{"compound": "the gas-phase reaction RuCp(dmpd) + H2 → Ru(dmpd)H + CpH", "system": "dmpd: 2,4-dimethylpentadienyl", "method": "transition-state theory on PBE0-D3(BJ)", "remark": "not checked against measurements; the saddle lies below the separated products; oxidative addition wasn't searched", "log10 of the rate per molecule in s⁻¹ under 100 Pa of the co-reactant (200 °C)": -21.1, "log10 of the rate per molecule in s⁻¹ under 100 Pa of the co-reactant (300 °C)": -15.7, "log10 of the rate per molecule in s⁻¹ under 100 Pa of the co-reactant (400 °C)": -11.9}